* Ga3Al2P4As (No. 8), (010) surface plane, thickness t = 7.8 Å: DFT (PBE) electron affinity 4.11 eV
* alpha-PbO2-type GeO2 (Pbcn), (100) surface, 4.3 Å film: PBE+D3(BJ) electron affinity 5.72 eV
* diantimony triselenide (No. 62), nanosheet, 4 monolayers: HSE06@PBE electron affinity 4.05 eV; vs observed: Sb2Se3 (Pnma): electron affinity 4.15 eV
* bismuth tellurium iodide (No. 156), nanosheet, 3 monolayers: HSE06@PBE (remark: doubtful) electron affinity 4.79 eV
* MgZn3S3Se (No. 8), (010) surface plane, thickness t = 5.8 Å: PBE+D3 electron affinity 3.05 eV
* 4H-stannic sulfide (No. 186), nanosheet, 1-layer-thick film: r2SCAN+D3(BJ) electron affinity 5.18 eV; vs observed: SnS2 (P-3m1): electron affinity 4.16 eV (single crystal, 300 K, slight surface contamination, possible band bending, XPS and IPES)
* lead tin telluride PbSnTe2, thin (110)-oriented layer, approximately 10 Å thick, {100} in cubic notation: DFT (PBEsol) electron affinity 3.85 eV
* sodium gallium selenide NaGaSe2 (No. 140), (101) surface plane, thickness t = 9.9 Å: PBE0@PBE electron affinity 2.88 eV
* zinc-blende GaSb (F-43m), (110) surface, 6.6 Å film: hybrid DFT (HSE06) electron affinity 4.34 eV; vs observed: electron affinity 4.06 eV (single crystal, (110) face, photoelectric threshold minus gap)
* NaSbTe2 (No. 156), (11-20) surface plane, thickness t = 7.8 Å: HSE06@PBE (remark: doubtful: the cells may differ in a second way, such as a distortion that only some of them made, so their differences needn't come from the stated change) electron affinity 3.93 eV
* KCaCO3F (P-6m2), (11-20) surface, 5.2 Å film: DFT (PBE) electron affinity 1.72 eV
* MoSTe (R3m), sheet, 1 layer: DFT (LDA) (remark: doubtful) electron affinity 3.67 eV
* magnesium zinc oxide MgZnO2 (No. 141), (001) surface plane, thickness t = 10.6 Å: DFT (PBEsol) electron affinity 3.15 eV
* magnesium cadmium zinc oxide MgCd2ZnO4 (No. 156), (11-20) surface plane, thickness t = 5.1 Å: DFT (PBEsol) electron affinity 4.47 eV
* β-carborundum, (110) surface plane, 13.9 Å film with H-terminated surfaces: DFT (LDA) electron affinity 3.34 eV
* rock-salt silver monochloride, (001) surface plane, thickness t = 21.8 Å: DFT (r2SCAN) electron affinity 4.01 eV; vs observed: AgCl (Fm-3m): electron affinity 3 eV
* Ge3STe2 (Cm), (010) surface, 6.1 Å film: HSE06@PBE electron affinity 4.07 eV
* Mn2STe (R3m), (11-20) surface, 4.2 Å film: DFT (PBE) electron affinity 4.43 eV
* ferroelectric orthorhombic zirconium(IV) oxide, (100) surface plane, thickness t = 5.3 Å: HSE06@PBE electron affinity 2.91 eV; vs observed: ZrO2 (phase not stated): electron affinity 2.5 eV
* Cd3ZnS2Se2 (No. 8), (010) surface plane, thickness t = 4.2 Å: DFT (LDA) electron affinity 4.00 eV
* PbSi3C4 (No. 156), (11-20) surface plane, thickness t = 8.1 Å: HSEsol electron affinity 3.92 eV
* indium gallium nitride InGaN2 (No. 156), (11-20) surface plane, thickness t = 5.0 Å: HSE06@PBE electron affinity 4.50 eV
* indium aluminum nitride InAlN2 (No. 156), (11-20) surface plane, thickness t = 10.0 Å: revPBE+D3(BJ) electron affinity 4.15 eV
* aluminium nitride, thin (110)-oriented layer, thickness ~11 Å, Ga replacing the outermost Al atoms: PW91 electron affinity 3.43 eV
* indium aluminum oxide InAlO3 (No. 194), (10-10) surface plane, thickness t = 11.3 Å: PBEsol+D3 electron affinity 4.41 eV
* Hg2SeTe (No. 160), (11-20) surface plane, thickness t = 9.1 Å: DFT (PBEsol) electron affinity 4.50 eV
* α-cristobalite silicon(IV) oxide, (001) surface plane, thickness t = 15.5 Å: PBE+D3 electron affinity 3.96 eV; vs observed: SiO2 (amorphous): electron affinity 0.9 eV (300 K, approximate)
* lead monoselenide, thin (110)-oriented layer, thickness ~9 Å, Mg replacing the outermost Pb atoms: DFT (PBEsol) electron affinity 3.70 eV
* strontium dichloride, thin (010)-oriented layer, around 13 Å in thickness: DFT (PBEsol) electron affinity 2.50 eV
* Ga2BSbAs2 (No. 156), (11-20) surface plane, thickness t = 3.9 Å: DFT (r2SCAN) electron affinity 3.80 eV
* Ga3As2Sb (No. 156), (11-20) surface plane, thickness t = 8.4 Å: DFT (PBE) electron affinity 3.92 eV
* LiAsSe2 (No. 9), (010) surface plane, thickness t = 8.1 Å: HSE06+D3(BJ) electron affinity 4.43 eV